Q: What does mBEEF give for Al6 B1 Sb7 in R3m (remark: doubtful: it includes the strain energy of another functional's geometry)?
A: The E_form is -0.11 eV atom⁻¹.

Q: What does LDA (VWN) give for B2 Ir1 in Pmmn (under 10 GPa pressure)?
A: The calculated band gap is 0.00 eV.